crystal & space group & case & method & result \\
\hline
BaZrN2 & P4/nmm & (100) surface, 4.1 Å film & HSE06 & ionization potential 3.2 eV \\
Mn3Ir3Co3PbSi2 & Imm2 & - & MACE-MPA-0 (machine-learned potential) & Hill-averaged shear modulus GH 62.63 GPa; isotropic Young's modulus in the Voigt–Reuss–Hill (VRH) scheme 169.8 GPa; VRH Poisson's ratio 0.356; vL (polycrystal) 4.819 km s⁻¹; polycrystalline transverse sound velocity 2.281 km s⁻¹; Debye characteristic temperature from elastic data 320.2 K \\